When the O_i–F_i center in diamond cubic Si (space group Fd-3m, cubic) (net spin 0 μB at charge +1 and 1 μB at charge 0) is calculated with HSE06 + one-dimensional multiphonon theory (remark: one charge is never the lowest (negative U); from an extrapolated curve; near or past the s-wave limit, so it only shows fast capture; such values missed their lab check badly, and real capture can be far faster), the electron capture cross section by direct multiphonon emission at room temperature for the defect in charge state +1 is 6.9e-14 cm², the electron capture cross section by direct multiphonon emission at 450 K for the defect in charge state +1 is 7.8e-14 cm², the C_n (300 K, direct multiphonon capture, defect charge q = +1 before capture) is 1.4e-06 cm³/s and the activation energy of the electron capture cross-section near 300 K, charge state +1 is 0.02 eV.
We ran r2SCAN+rVV10 on the reaction AsH2C(CH3)3(g) + Cl* → AsHC(CH3)3* + HCl(g) (exchange with a surface group; the molecule's H atom bonds to the surface group's Cl atom, and the rest of the molecule stays on the surface) at a surface Ga atom on otherwise clean GaP(001)(2×4) terminated by heterodimers (a neighbouring P bears H, 2.36 nm² cell) (remark: so low a frequency is only rough) and found that its lower bound on the imaginary frequency of the transition state is 183 cm⁻¹.
We ran r2SCAN+rVV10 on initially bare diamond(100), with symmetric dimers (2×1), after adsorbing 4.0 HF per nm² (1.01 nm² cell) (remark: from a provisional projection; r2SCAN+rVV10's magnetism here may be an artefact) and found that its average back-bond ICOHP to C before surface modification (bonds that stay intact, surface C that receives 1 added F) is -12.84 eV and its ICOHP_avg,after of retained C–C back bonds for surface C coordinated by 1 added F is -10.39 eV.
When the H_i–O_As center in zinc-blende GaAs (charge +2, Cs symmetry, local vibrational mode: the 5th highest of 5) is calculated with r2SCAN, the mode frequency (harmonic) is 307 cm⁻¹ and the harmonic LVM frequency with the defect's ¹⁶O replaced by ¹⁸O is 298 cm⁻¹.
When SiH3CH3 adsorbed on Si-terminated tetragonal MoSi2(112) precovered with 2.4 (CH3)3CN per nm² (1.65 nm² cell) is calculated with rev-vdW-DF2 (remark: this method missed its lab check on clean surfaces), the energy of adsorption (negative = exothermic) is -0.30 eV.
We ran rev-vdW-DF2 on an ordered monolayer of the phosphonic acid C11H25O4P (R-PO(OH)2 → RPO3H* + ½ H2, R = 11-hydroxyundecyl) on pristine Ta(110) (4.35 molecules per nm², 1 per cell) (remark: this kind of calculation missed its lab check; such changes were mostly too negative) and found that its work-function modification Δϕ due to the coating is -2.50 eV.
We ran r2SCAN with half a core hole on an O atom (neighbours Ga at 1.86 Å (which has 4 O), Ga at 1.90 Å (5 O), In at 2.14 Å (6 O)) in amorphous phase of In-Ga-Zn-O with 2:2:1 cation stoichiometry (defect-free, quenched sample 6, 1 eV broadening, energy scale calibrated to ZnO's measured peak) (remark: such values missed their lab check; a learned potential made the glass) and found that its leading-edge position of the O K-edge XAS at σ_abs = 0.25 Mb is 532.31 eV, its centroid energy of the O K-edge absorption spectrum between 528 and 548 eV is 539.18 eV, its oxygen K-edge absorption peak energy (1st of 3 peaks) is 534.5 eV, its O K-edge XAS peak position (peak 2 of 3) is 537.2 eV and its E_peak (O K-edge absorption, peak 3 of 3) is 539.9 eV.
We ran r2SCAN+rVV10 on the reaction Si-O + H2 → Si-H + H-O of one molecule with one Si-O bond in Al2SiO5 glass (at one 1.57 Å bond picked for a low transition state, with the attacked Si bonded to 4 O, and the leaving O to 1 Si and 1 Al at an angle of 121° to the bond) (remark: not checked against measurements; a learned potential made the glass; the search is unsure in glasses with a metal) and found that its energy of the unreacted molecule adjacent to the bond vs. the isolated molecule and guest-free glass is 0.11 eV.
When PtCl2(CO)2(ads) → PtCl(CO)2(ads) + Cl(ads) on Si-terminated PtSi(011), axes b < a < c, at an I precoverage of 5.7 nm⁻² (1.58 nm² cell) is calculated with harmonic transition-state theory on rev-vdW-DF2 (remark: this method missed its lab check on clean surfaces' barriers; the barrier may be far too high, as the top wasn't joined to the reactant; any barrier to entering the layer is left out; no saddle, as the path falls straight to the products; may be too fast, as any rise to the separated fragments isn't counted), the common logarithm of the reaction probability per surface collision from the gas phase at 300 °C, layer blocking not included is -6.7.
When a Sn atom (bonded to 4 N, and to N of the surface) of intact adsorbed Sn(NMe2)4 on clean (10-10)-oriented GaN surface (coverage 1.01 per nm²) is calculated with HSE06 ΔSCF on r2SCAN+rVV10 geometries (remark: its lab check passed, but had no case like this; its calibration, in a metal, may not carry over), the Sn 3d5/2 BE (vs. E_vac of the adsorbate-free surface, one-point calibration to experiment) is 491.61 eV.
We ran optB88-vdW on rev-vdW-DF2 geometries on an ordered monolayer of the thiol C11H24OS (R-SH → RS* + ½ H2, R = 11-hydroxyundecyl) on pristine Ir(111) (3.93 molecules per nm², 1 per cell) (remark: not checked against measurements; a thicker slab probably binds a little more strongly) and found that its per-molecule reaction energy ΔE_r (from the uncoated surface and gaseous reactant, ΔE_r < 0 favorable) is -3.02 eV.
We ran rev-vdW-DF2 on the reaction MoOCl3* → MoOCl2* + Cl* on Si-terminated Mo3Si(110) precovered with 17.7 Si per nm² (1.35 nm² cell) (remark: this method missed its lab check on clean surfaces' barriers; the surface itself rearranges; the layer rearranges into a higher form than its reference, and a lower one may exist; the search may have missed a lower arrangement of the layer; only an estimate, as no saddle converged) and found that its reverse activation energy relative to the separately adsorbed products is 0.48 eV, its transition-state energy relative to the gas-phase reactant is -2.76 eV and its coverage-induced shift of the transition-state energy from its clean-surface value, both relative to the gas phase is 0.34 eV.
We ran LAK on r2SCAN geometries on an O atom (bonded to 1 Ga and 2 Zn; 3.54 Å from the defect) at an O vacancy (charge 0; the missing O was bonded to 1 Ga and 2 Zn; nearest metals Zn at 1.6 Å, Zn at 1.6 Å, Ga at 1.6 Å, Zn at 3.2 Å and Zn at 3.4 Å) in amorphous gallium-zinc oxide (1:5 Ga:Zn) (remark: such values missed their lab check; a learned potential made the glass) and found that its ¹⁷O NMR quadrupolar coupling parameter C_Q is 3.97 MHz.
When MeOH adsorbed on fluorinated anatase TiO2(001), with 4.7 terminal F per nm² (coverage 0.78 per nm², intact) is calculated with r2SCAN+rVV10 (remark: the real surface's reconstruction is left out), the E_def,surf is 0.75 eV, the E_def(adsorbate) is 0.05 eV, the interaction energy between the distorted adsorbate and distorted surface is -2.07 eV, the non-local van der Waals contribution to the adsorption energy is -0.24 eV, the zero-point vibrational energy difference upon adsorption is 0.08 eV and the top harmonic vibrational wavenumber of the adsorbate is 3505 cm⁻¹.
When one CH4 molecule in TiSi2O6 glass is calculated with transition-state theory on PBE0-D3(BJ) on r2SCAN+rVV10 geometries (remark: not checked against measurements; a learned potential made the glass; uncertain by an order of magnitude or more; a real film may be far more permeable; in some cells a lower path may be missing), the log10 P (P in mol m⁻¹ s⁻¹ Pa⁻¹, dilute gas, 25 °C, median of 5 cells) is -47.7, the log10 P (P in mol m⁻¹ s⁻¹ Pa⁻¹, dilute gas, 200 °C, median of 5 cells) is -35.7, the log10 P (P in mol m⁻¹ s⁻¹ Pa⁻¹, dilute gas, 400 °C, median of 5 cells) is -29.6 and the log10 P (P in mol m⁻¹ s⁻¹ Pa⁻¹, dilute gas, 900 °C, median of 5 cells) is -23.3.
When a Zn atom (bonded to 4 O; 3.60 Å from the defect) at interstitial H (charge -1; as H on metal; nearest metals Zn at 1.8 Å, In at 2.0 Å, In at 2.1 Å, Zn at 2.9 Å and Zn at 2.9 Å) in amorphous indium-zinc oxide (1:2 In:Zn) is calculated with r2SCAN (remark: not checked against measurements; a learned potential made the glass; usually not the lowest form at this charge; includes a lasting rearrangement of the glass; without the cell's charged background, about 0.2 eV higher per unit of positive charge; with the core hole its sign may differ), the initial-state Zn 1s binding energy relative to the average for zinc in the defect-free film is -0.02 eV and the ΔE_B(Zn 1s, initial state) with respect to the same site in the defect-free cell is 0.02 eV.
We ran ωB97M-V/SMD//B3LYP-D4 on the third transition state in the aqueous cleavage of the Si-N bond of Si(SiH3)2(NH2)-NHSiH3 (a cluster model of silicon-rich nitride) by water (3 further explicit waters, in pure water, associative path; at this point: Si-N breaks and H transfer) and found that its Si-N Wiberg bond order (bond to the leaving group) is 0.22, its partial charge on the central Si from IAO population analysis is 0.96 e and its IAO atomic charge on the departing N atom is -0.97 e.
When an O atom (bonded to 3 Ga; 2.70 Å from the defect) at an O vacancy with one H 2.5 Å away (charge -1; as H on metal; the missing O was bonded to 3 Ga; the metals nearest to the vacant site are Ga at 1.1 Å, Ga at 1.6 Å, Ga at 2.5 Å, Ga at 3.1 Å and Ga at 3.4 Å) in amorphous Ga2O3 is calculated with HSE06 on r2SCAN geometries (remark: such values missed their lab check; a learned potential made the glass; metals trap two of the electrons), the ¹⁷O NMR quadrupolar coupling parameter C_Q is 5.95 MHz.
When antipolar orthorhombic (Pbca) ZrO2 doped with 12.5 cat.% La, charge-compensated by oxygen vacancies on 3.12% of the O sites (clamped to the polar phase's (001) plane at -2% biaxial strain, in its own lowest orientation, one quasi-random Zr28La4O62 cell) is calculated with r2SCAN+rVV10 (remark: not checked against measurements), the minimum pseudocubic lattice parameter is 5.037 Å, the second-longest pseudocubic lattice parameter is 5.169 Å and the largest pseudocubic lattice parameter is 5.330 Å.
We ran transition-state theory on RPBE with rev-vdW-DF2's prefactor on one P atom adsorbed on bare β-Mo2N-type tetragonal W2N(001) (remark: the same calculation in r2SCAN+rVV10 missed its lab check on barriers; the surface is metastable, as it has a lower form) and found that its Γ_hop per path in the easiest direction at 25 °C is 8.3e-23 s⁻¹, its Γ_hop per path in the easiest direction at 100 °C is 9.4e-16 s⁻¹, its Γ_hop per path in the easiest direction at 250 °C is 1e-07 s⁻¹ and its Γ_hop per path in the easiest direction at 400 °C is 0.0029 s⁻¹.
We ran r2SCAN on Ga on As's site near the interface of HfO2 on GaAs(110) (7.3 Å into the GaAs from interface 1, the upper (110) face of GaAs against HfO2, at a site bonded to 4 Ga) (remark: one site in one model; one charge is only metastable; the same calculation in HSE06 missed its lab check) and found that its trap energy E_T − E_V for the +2/+1 transition, with respect to the GaAs valence band is -0.66 eV and its trap energy E_T − E_V for the +1/0 transition, with respect to the GaAs valence band is -0.13 eV.
When the reaction O-BEt2* + O3 → O-BEt(OOOEt)* (oxidant's insertion; following O-H* + BEt3 → O-BEt2* + C2H6; the grafted B is bonded to one O of the surface) on α-cristobalite SiO2(101) with 4.9 single silanols per nm² (1.63 nm² cell) is calculated with HSE06-D3(BJ)//r2SCAN+rVV10 (remark: not checked against measurements), the overall reaction energy, from the separated reactants to the product is -3.60 eV.
We ran rev-vdW-DF2 on r2SCAN+rVV10 geometries on one hafnium atom on an unsupported 1T-HfSe2 monolayer with two selenium vacancies, one on each side, at the closest possible distance (remark: not checked against measurements; the empty opening is metastable) and found that its barrier to cross the sheet from its landing position is 1.16 eV.
When Br diffusing interstitially in IrSi (space group Pnma, orthorhombic) (at rest Br takes a site of Si and pushes that atom out) is calculated with r2SCAN+rVV10 on rescaled r2SCAN geometries (remark: not checked against measurements; the lowest interstitial has a host atom off its site, which may take a high barrier to reach; the small cell strains the interstitial, raising its energy; the small cell strains the saddle, raising its energy), the E_m in the (001) plane (w/o ZPE) is 1.61 eV and the activation energy for migration in the (001) plane including r2SCAN zero-point energy is 1.61 eV.
We ran B3LYP-D4/C-PCM on the initial TS of acidic hydrolytic cleavage of the Si–N bond in Si(OH)3–NHSiH3 (silicon nitride cluster model) by H3O⁺ in aqueous solution (4 further explicit waters, etchant at 1 mol/L, associative path; at this point: Si-O forms) and found that its length of the Si–N bond to the leaving group is 1.889 Å, its imaginary frequency (absolute value) is 140 cm⁻¹, its silicon–oxygen separation along the forming bond is 2.331 Å and its angle between the forming bond and the leaving-group bond is 174 °.
When B interstitial inside the layer of free-standing monolayer 1T-SnS2 is calculated with r2SCAN+rVV10 (remark: depends on the cell's size; a carrier spreads over the cell; not checked against measurements), the binding energy of the free neutral atom to the sheet (positive if bound) is 5.16 eV.
When the reaction MoO2(acac)2(g) + 3 H2O(g) → Mo(s) + 7/2 C2H4(g) + 3 HCHO(g) + 3 O2(g) (acac: acetylacetonate) is calculated with optB88-vdW//rev-vdW-DF2 (remark: this method missed its lab check, putting depositions too far uphill), the ΔE_rxn (electronic) is 19.57 eV, the free energy of reaction, ΔG_r, at 200 °C and a partial pressure of 1 bar for each gas is 14.75 eV, the free energy of reaction, ΔG_r, at 300 °C and a partial pressure of 1 bar for each gas is 13.88 eV and the free energy of reaction, ΔG_r, at 400 °C and a partial pressure of 1 bar for each gas is 13.02 eV.
When the aqueous-phase oxidation of Ge(OH)F2-SiH3 (a cluster representing SiGe) at the Ge-Si bond by the HO2⁻ ion (3 further explicit waters, etchant at 1 mol/L, an alternative to the lowest path found, multistep oxidation) is calculated with PBE0-D3(BJ)/SMD//B3LYP-D4 (remark: this method missed its lab check; rough, as a constrained structure stands in for a saddle; ωB97M-V's barriers for Ge and SiGe are far above those from measured etch rates), the largest free energy barrier at 25 °C measured from the reactants or any preceding minimum is 70.9 kJ mol⁻¹.
We ran r2SCAN+rVV10 on the reaction Si-CH3 + HBr → Si-Br + CH4 of one molecule with one Si-CH3 bond in hydrogenated a-SiC containing 42 atom % H (Si40C44H60 supercell) (at one 1.86 Å bond picked as typical, with the attacked Si bonded to 4 C, and the leaving C to 3 H and 1 Si at angles of 107°, 113° and 114° to the bond) (remark: the glass is a bond-switching model; the highest of 2 saddles) and found that its calculated transition-state band gap at Γ is 1.27 eV.
We ran r2SCAN on RhSi (space group P213, cubic) (B20 structure, in shear on (001) along [100], other stresses relaxed) and found that its bond length d of the most stretched Rh–Rh pair at a shear strain of 0% is 2.891 Å, its bond length d of the most stretched Rh–Rh pair at a shear strain of 1.4% is 2.909 Å, its bond length d of the most stretched Rh–Rh pair at a shear strain of 3.5% is 2.939 Å, its bond length d of the most stretched Rh–Rh pair at a shear strain of 7% is 2.995 Å, its bond length d of the most stretched Rh–Rh pair at a shear strain of 10.5% is 3.063 Å and its bond length d of the most stretched Rh–Rh pair at a shear strain of 14% is 3.157 Å.
When a P_O center in baddeleyite-type HfO2 (threefold O site, charge +1, P relaxed off the site, like an interstitial beside a vacancy, no free-carrier scattering, 1e20 defects/cm³, averaged over directions) is calculated with HSE06 (partly with r2SCAN force constants) + T-matrix and Boltzmann transport (remark: the same calculation in r2SCAN missed its lab check on dopants that give free carriers; the defect's scattering is probably a little low; the host's anharmonic force constants fit less well than usual), the lattice thermal conductivity at room temperature with a boundary scattering length of 20 nm is 4.48 W/(m·K), the lattice thermal conductivity at room temperature with a boundary scattering length of 100 nm is 6.54 W/(m·K) and the lattice thermal conductivity at room temperature with a boundary scattering length of 1000 nm is 8.96 W/(m·K).
We ran r2SCAN on an In atom (bonded to 5 O at 2.14 to 2.16 Å) in amorphous phase of In-Ga-Zn-O with 5:1:3 cation stoichiometry (defect-free, quenched sample 5) (remark: such values missed their lab check, which had only other elements; a learned potential made the glass) and found that its nuclear quadrupole interaction constant C_Q(¹¹⁵In) is 256 MHz and its asymmetry parameter η of the electric field gradient tensor is 0.12.